First-principles data

## additional He atom in a-TaN, in one cell, at the highest saddle of the easiest endless path, with nearby atoms Ta 1.81, Ta 2.00, N 2.08 Å away
r²SCAN results
remark: a learned potential made the glass; no mode is imaginary here, as the unstable one also moves the host
lowest of the three He vibrational frequencies with host atoms fixed: 477 cm⁻¹
rigid-host ν_vib(He) for the middle of the three modes: 664 cm⁻¹
He vibrational frequency (frozen host, highest of three modes): 1077 cm⁻¹